MnGaIn in Amm2
functional: AM05
calculated band gap: 0.00 eV

Nb3MoS7Se in R3m, neutral S vacancy (site 4 of 7), 36-atom cell, from the pure elements
functional: rVV10
defect formation energy: 2.44 eV

Ti3CuZn2 in P4/mmm, neutral interstitial H atom, 24-atom cell
functional: LDA
density of states within about 0.4 eV of the Fermi level: 1.075 states/eV per atom

Ga3Al2P4Sb in Cm
functional: r²SCAN+SOC
remark: doubtful: it includes the strain energy of another functional's geometry
energy of formation: -0.51 eV/atom

Ca4Y3ScTe8 in R-3m, neutral Sc self-interstitial, 32-atom cell
functional: PBEsol
density of states within about 0.4 eV of the Fermi level: 0.514 states/eV per atom

Mn2Fe3Pt2Ni3 in P4mm
functional: PBEsol
remark: not the ground state
net moment: 1.46 μB/atom

Hf3Zr2C2N3 in I4mm
functional: PBEsol
remark: without LO-TO splitting
top optical phonon: 593 cm-1

CaScZn4 in F-43m, substitutional Hf on the Sc site, 1 in 4
functional: HSE06
substitution energy: 1.00 eV

Rb4Au2O(010) surface in C2/m, 4.3 Å film
functional: r²SCAN+D3(BJ)
ionization energy: 2.29 eV

Ti2ZnN(10-10) surface in P6_3/mmc, 7.8 Å film
functional: r²SCAN
surface energy: 2.33 J/m2

Hf2Pt9Bi in P4/mmm, neutral Pt vacancy (site 1 of 4), 24-atom cell, from the pure elements
functional: SevenNet-l3i5 (machine-learned potential)
defect formation energy: 0.30 eV

Ag5In in R32, Ga substituting for In, 1 in 4
functional: r²SCAN
lattice constant a: 5.049 Å
lattice constant c: 14.44 Å
mean distance from the doped site to its 12 nearest neighbours: 2.890 Å
change in volume per atom: -1.297 %

MnPt8 in I4/mmm, neutral Mn-on-Pt antisite (next to 1 Mn and 11 Pt), 27-atom cell
functional: r²SCAN
density of states within about 0.4 eV of the Fermi level: 0.961 states/eV per atom
spin polarisation near the Fermi level: 20.89 %
largest spin moment on one atom: 4.140 μB

Mo4Cr5 in I4/mmm
functional: HSE06
density of states within about 0.2 eV of the Fermi level: 0.427 states/eV per atom

Sc3RhIn3Sn2 in P31m, neutral Rh-on-Sc antisite, 27-atom cell
functional: r²SCAN
mean outward shift of the defect site's first shell of neighbours: -0.009 Å
largest shift of a host atom: 0.237 Å

Ir(0001) surface in P6_3/mmc, 15.5 Å film
functional: r²SCAN+SOC
work function: 5.63 eV
lab value: Ir (Fm-3m): work function 5.67 eV (one particular crystal face)

AuCu2SbS4 in I-42m, substitutional Cd on the Au site, 1 in 4
functional: HSE06
calculated widest gap near the Fermi level: 0.811 eV
calculated gap between filled and empty levels: 0.000 eV

Cd6SSe2Te3 in Pmm2, neutral S self-interstitial, 24-atom cell, from the pure elements
functional: HSE06
defect formation energy: 0.86 eV

ordered Ba0.5Ca0.5(100) surface in P4/nmm, 11.7 Å film
functional: r²SCAN
work function: 2.47 eV

BeCdO2 in I-42d, substitutional N on the O site, 3.12% N
functional: HSE06
lattice constant a: 4.622 Å
lattice constant c: 7.785 Å
mean distance from the doped site to its 2 nearest neighbours: 1.719 Å
change in volume per atom: 0.400 %

ScAgV2O7 in C2, Nb substituting for V, 1 in 6
functional: WC
remark: doubtful: it includes the strain energy of another functional's geometry
substitution energy: -0.45 eV

TiMoC in R3m, (11-20) surface, 6.0 Å film
functional: HSE06
remark: doubtful: it includes the strain energy of another functional's geometry
surface energy: 3.29 J/m2

La4SbAs2Te in P2/m, neutral La vacancy (next to 3 As, 1 Sb and 2 Te), 32-atom cell
functional: r²SCAN+D3(BJ)
density of states within about 0.4 eV of the Fermi level: 0.166 states/eV per atom

CaMgSb in I4/mmm, (100) surface, 6.6 Å film
functional: LDA
density of states within about 0.2 eV of the Fermi level: 0.450 states/eV per atom

CsNaSe in P4/nmm, substitutional Cd on the Na site, 1 in 8
functional: MS-B86bl
remark: doubtful: it includes the strain energy of another functional's geometry
substitution energy: 2.01 eV

Fe5GaP in P4/mmm, substitutional Ni on the Fe site (12-fold site), 1 in 20
functional: PBEsol
density of states within about 0.4 eV of the Fermi level: 0.836 states/eV per atom
spin polarisation near the Fermi level: -61.90 %
net spin moment of the cell: 37.61 μB
largest spin moment on one atom: 2.356 μB

Ta4PtNi in P4/mcc
functional: PET-OMat-S (machine-learned potential)
lowest optical phonon at the zone centre (negative if imaginary): 81.66 cm⁻¹

Ca2Pd3Al4Ge in P-4m2
functional: GAM
remark: doubtful: it includes the strain energy of another functional's geometry
energy of formation: -0.17 eV/atom

Hf3Zr3AuSb2 in P-62m
functional: r²SCAN+SOC
remark: doubtful: it includes the strain energy of another functional's geometry
energy of formation: -0.66 eV/atom

YAu(100) surface in Cmcm, 7.4 Å film
functional: r²SCAN+SOC
density of states within about 0.2 eV of the Fermi level: 0.850 states/eV per atom

In4GaAl3Sb8 in Cm
functional: HSE06
remark: doubtful: it includes the strain energy of another functional's geometry
energy of formation: -0.24 eV/atom

YbCo2Si2 in Fmmm
functional: AM05
remark: 4f levels left out
calculated band gap: 0.00 eV